First-principles data

Task: estimate the DFT-HSE06 result for Mg2Cd2S3Se (P3m1).
Answer: calculated smallest direct gap 2.354 eV

Task: estimate the DFT (LDA) result for AgAuZnGeSe4 (I-4).
Answer: formation energy -0.22 eV per atom

Q: What does DFT (LDA) give for ordered Na0.75Li0.25Br (Pm-3m, cubic)?
A: The bulk modulus is 28 GPa.

Task: estimate the GW (G0W0@r2SCAN) result for Na2LaBiTeS3 (Pm).
Answer: calculated band gap 2.77 eV

Task: estimate the DFT-r2SCAN result for As2 B1 Ga1 In2 Sb2 (Pmm2, orthorhombic) (using the In2GaBSb2P2 cell parameters).
Answer: lowest optical phonon at the zone centre (negative if imaginary) 33.35 cm⁻¹

Task: estimate the PET-OMat-S (machine-learned potential) result for Cu2 Sn1 Te3 (Imm2, orthorhombic) (under 6 GPa) (remark: without LO-TO splitting).
Answer: highest zone-center phonon 217 cm⁻¹

Q: What does r2SCAN+SOC give for Bi2 S5 Sn2 (Cm, monoclinic)?
A: The formation energy is -0.34 eV per atom.

Q: What does DFT-r2SCAN give for Ca1 Cd3 O4 (Pmmm, orthorhombic)?
A: The volume is 13.2 Å³ per atom.

As measured, unstrained PbSe (Fm-3m) has a band gap of 0.28 eV (300 K).
Task: estimate the AK13 result for rock-salt PbSe (Fm-3m) (+1.5% shear strain between [110] and [001]).
Answer: calculated band gap 1.37 eV

Q: What does HSE03+SOC give for Ca2Ta2O7 (calcium pyrotantalate) (C2/m, monoclinic)?
A: The calculated band gap is 5.99 eV.

Task: estimate the GAM result for Lu1 Na1 O6 Sb2 (R3, rhombohedral).
Answer: hole mass (harmonic mean over directions) 1.849 m_e

Q: What does MS2 give for La2 Mg1 (C2/c, monoclinic) (remark: doubtful: it includes the strain energy of another functional's geometry)?
A: The formation energy is -0.03 eV per atom.

Task: estimate the DFT-r2SCAN result for Ge2 Mg1 Pt1 Sr1 (I-4m2, tetragonal) (+1.5% isotropic strain within the (001) plane).
Answer: volume 20.9 Å³ per atom

Task: estimate the DFT-PBEsol result for CaZrF6 (calcium hexafluorozirconate) (R-3, rhombohedral) (using the CaTiF6 cell parameters).
Answer: calculated band gap 7.23 eV

Q: What does BLYP give for Ga6 La1 (P4/mmm, tetragonal)?
A: The density of states within about 0.2 eV of the Fermi level is 0.228 states/eV per atom.

Q: What does HISS give for B2 Bi1 Fe1 O6 (R-3, rhombohedral) (using the YFeB2O6 cell parameters)?
A: The magnetic moment is 0.50 μB per atom.

Task: estimate the LAK result for Al6 Cu1 La2 Zn1 (P4mm, tetragonal).
Answer: volume 20.4 Å³ per atom

Task: estimate the HSE03 result for TiNH (F-43m).
Answer: calculated band gap 1.11 eV

Q: What does DFT-PBEsol give for Cs4 Pb3 Sb4 Sn1 (P3m1, trigonal)?
A: The volume is 41.1 Å³ per atom.

Task: estimate the DFT-PBEsol result for Ga1 H4 Rb1 (F-43m, cubic) (remark: without LO-TO splitting).
Answer: highest zone-center phonon 1783 cm⁻¹

Q: What does DFT (LDA) give for B1 Ba1 Bi1 S4 (C2/m, monoclinic) (remark: doubtful: it includes the strain energy of another functional's geometry)?
A: The formation energy is -1.02 eV per atom.

Q: What does DFT-PBEsol give for Au3 P1 Y1 (I4mm, tetragonal)?
A: The density of states within about 0.2 eV of the Fermi level is 0.314 states/eV per atom, the shear modulus (Hill average) is 20.31 GPa, the Young's modulus (Hill average) is 57.89 GPa, the elastic constant C11 is 158.6 GPa, the elastic constant C12 is 106.1 GPa and the elastic constant C13 is 121.5 GPa.

Task: estimate the DFT-r2SCAN result for Al2 In1 N5 Sc2 (R-3m, rhombohedral).
Answer: formation energy -1.37 eV per atom

Q: What does PET-OMAD-S (machine-learned potential) give for MoTa2W3 (Cmm2)?
A: The bulk modulus is 243 GPa.